Computed values

formula	case	functional	remark	result
T-phase (P42/nmc) Hf<sub>0.5</sub>Zr<sub>0.5</sub>O<sub>2</sub> (112) film with 8 layers of metal ions and vacuum on both sides	indexed on a 3.6 × 3.6 × 5.2 Å cell, Hf and Zr in alternate planes, with 1 × (O replaced by 2 Cl) on each face per 37 Å² cell	r2SCAN+rVV10	not checked against measurements; it may have no barrier to the lower form; only metastable	cation sublattice layer spacing L1–L2 (L1 at the face with the higher vacuum level E<sub>vac</sub>) 1.610 Å; cation sublattice layer spacing L2–L3 (L1 at the face with the higher vacuum level E<sub>vac</sub>) 1.973 Å; cation sublattice layer spacing L3–L4 (L1 at the face with the higher vacuum level E<sub>vac</sub>) 1.761 Å; cation sublattice layer spacing L4–L5 (L1 at the face with the higher vacuum level E<sub>vac</sub>) 1.876 Å; cation sublattice layer spacing L5–L6 (L1 at the face with the higher vacuum level E<sub>vac</sub>) 1.764 Å; cation sublattice layer spacing L6–L7 (L1 at the face with the higher vacuum level E<sub>vac</sub>) 1.927 Å
a free-standing (100) film of 8 cation layers cut from polar orthorhombic (Pmn21) HfO2	indexed on a 3.4 × 5.1 × 3.8 Å cell, with 3 H2O taken up on each face per 39 Å² cell	r2SCAN+rVV10	not checked against measurements	vertical distance from cation layer 1 to cation layer 2, counted from the surface and averaged over the upper and lower faces 1.636 Å; vertical distance from cation layer 2 to cation layer 3, counted from the surface and averaged over the upper and lower faces 1.732 Å; vertical distance from cation layer 3 to cation layer 4, counted from the surface and averaged over the upper and lower faces 1.688 Å; vertical distance from cation layer 4 to cation layer 5, counted from the surface and averaged over the upper and lower faces 1.720 Å